Computed values

triclinic Y4Se5S [P-1, no. 2] by DFT-r2SCAN → mean electronic relative permittivity 6.411, long-wavelength refractive index (mean over directions) 2.532
rhombohedral Cu4Ru [R-3m, no. 166] by DFT-r2SCAN → formation energy 0.14 eV per atom
tetragonal Sn2Ni2CaO7 [I4/mmm, no. 139] by DFT-r2SCAN (remark: not the ground state) → largest spin moment on one atom 1.688 μB
tetragonal V3Se2 [I4/mmm, no. 139], lattice parameters set to V3Te2 values by HSE06+D3(BJ) → computed band gap 0.00 eV